{"compound": "O-vacancy defect near the interface of an amorphous Al₂O₃ film on amorphous SiO₂", "system": "1.7 Å into the amorphous SiO2 from interface 1, at a site bonded to 2 Si", "method": "r2SCAN", "remark": "one site in one model; a metastable level in HSE06; not converged with the cell's size; the same calculation in HSE06 missed its lab check", "transition level above valence band of amorphous Al2O3 (+2/+1) [eV]": 2.09}